Calculated properties

Compound	System	Theory	Remark	Result
the reaction Ni(CH2CHCH2)* → Ni(CH2CHCH)* + H* on Al/Ni-terminated NiAl(110) precovered with 12.8 Al per nm²	0.94 nm² cell	rev-vdW-DF2	the barrier may be too high, as the path starts above the reactants' lowest state; the surface itself rearranges; the barrier may be too low, as DFT didn't follow the whole path	C-H distance in the transition state (breaking bond) 1.81 Å; magnitude of the transition state's imaginary frequency (rigid slab) 756 cm-1; zero-point correction to the forward barrier -0.19 eV
CH$_{3}$NCCH$_{2}$* → CH$_{3}$NCCH* + H* on Ru(10-11)	-	rev-vdW-DF2	-	C-H distance in the transition state (breaking bond) 1.57 Å; magnitude of the transition state's imaginary frequency (rigid slab) 913 cm-1; net Bader charge on the adsorbate in the transition state -0.76 e; zero-point correction to the forward barrier -0.16 eV
CH$_{3}$CHCH(a) → CH$_{3}$CCH(a) + H(a) on the Si-terminated (111) face of NiSi$_{2}$	-	rev-vdW-DF2	-	C-H distance in the transition state (breaking bond) 1.79 Å; magnitude of the transition state's imaginary frequency (rigid slab) 924 cm-1; net Bader charge on the adsorbate in the transition state -1.63 e; zero-point correction to the forward barrier -0.19 eV
CpH(ads) → Cp(ads) + H(ads) on Ir(111)	-	rev-vdW-DF2	-	C-H distance in the transition state (breaking bond) 1.46 Å; magnitude of the transition state's imaginary frequency (rigid slab) 732 cm-1; net Bader charge on the adsorbate in the transition state -0.01 e; zero-point correction to the forward barrier -0.14 eV